We ran vdW-DF2 on K3Mo10O30 in C2/m and found that its net magnetization is 0.00 μB/atom.
We ran optB88-vdW on LiGaSe2 in Pna21 and found that its heat of formation is -0.94 eV per atom.